First-principles data

[PET-OMAD-S (machine-learned potential)] hexagonal ordered Al0.125Ga0.875B2 [P6/mmm, no. 191]: energy of formation = 0.34 eV per atom
[DFT (LDA)] monoclinic Al3In2GaP4As2 [Cm, no. 8]: calculated band gap = 1.19 eV
[mBEEF] hexagonal Au-In compound Au2In3 [P6_3/mmc, no. 194]: calculated band gap = 0.00 eV
[DFT-r2SCAN] tetragonal Ti-Rh-Zn compound Ti2Rh9Zn [P4/mmm, no. 123], neutral Ti-site vacancy, 48-atom simulation cell: mean outward shift of the defect site's first shell of neighbours = -0.038 Å, largest shift of a host atom = 0.060 Å
[PET-OMAD-S (machine-learned potential)] orthorhombic gold tin antimonide Au3SnSb2 [Fmmm, no. 69]: shear modulus (Hill average) = 12.49 GPa, Young's modulus (Hill average) = 35.73 GPa, Poisson's ratio (Hill average) = 0.431, longitudinal speed of sound in a polycrystal = 2.966 km/s, transverse speed of sound in a polycrystal = 1.036 km/s, elastic Debye temperature = 123.9 K
[DFT-r2SCAN] YbNi2Si2 [I4/mmm], (100) surface, 3.9 Å film: mean distance to the nearest neighbour = 2.347 Å, distance between the film's outermost nuclei = 2.327 Å, shortest distance between two atoms = 2.247 Å
[DFT-HSE06] CdZn4S2Te3 [R3m], (11-20) surface, 6.2 Å film: calculated smallest direct gap = 2.645 eV
[SOGGA] tetragonal YFe2GeP (1 0 0) [I4mm, no. 107], t_film = 3.9 Å (remark: doubtful: it includes the strain energy of another functional's geometry): surface energy = 2.18 J/m²